Calculated properties

r2SCAN shifted to the HSE06 gap run on RbBi(SeO4)2 (space group No. 147) finished: refractive index at long wavelengths = 1.77, electronic permittivity = 3.13, refractive index at 589 nm = 1.81, birefringence at long wavelengths = 0.045, birefringence at 589 nm = 0.048, Abbe number = 31
r2SCAN+rVV10 shifted to the HSE06 gap run on Cs2ZnGeCl6 (space group No. 225) finished: refractive index at long wavelengths = 2.00, electronic permittivity = 4.01, refractive index at 589 nm = 2.09, Abbe number = 14, onset of direct absorption at 1 per μm = 3.60 eV, calculated onset above band gap = 0.86 eV
r2SCAN+rVV10 shifted to the HSE06 gap run on C4H14CdCl2N2O5S (space group No. 4) finished: refractive index at long wavelengths = 1.63, electronic permittivity = 2.67, refractive index at 589 nm = 1.65, birefringence at long wavelengths = 0.037, birefringence at 589 nm = 0.040, Abbe number = 58
r2SCAN shifted to the HSE06 gap run on potassium yttrium beryllium fluoride KYBeF6 (space group No. 11) finished: refractive index at long wavelengths = 1.44, electronic permittivity = 2.08, refractive index at 589 nm = 1.45, birefringence at long wavelengths = 0.013, birefringence at 589 nm = 0.013, Abbe number = 110